DFT results

Compound & Space group & System & Theory & Remark & Result \\
\hline
SbS$_{3}$ & #63 & - & HSE06+D3(BJ) & - & atomic volume 21 Å³ per atom \\
Ag8In3 & C2/m & - & BEEF-vdW & - & near-Fermi-level density of states (DOS, window half-width ≈ 0.4 eV) 0.280 states/eV per atom \\
C3H12InN & R3m & at 3 GPa & SCAN+rVV10 & doubtful & orientationally averaged effective hole mass (harmonic average) 1.202 m₀ \\
TiMoNiAl$_{5}$ & #3 & - & MS-PBEl & - & near-Fermi-level density of states (DOS, window half-width ≈ 0.2 eV) 0.607 states/eV per atom \\